Simulation summary

| crystal | symmetry | method | magnetic moment per atom [μB/atom] |
|---|---|---|---|
| BaCu2Te2 | Pnma, no. 62 | r2SCAN+rVV10 | 0.00 |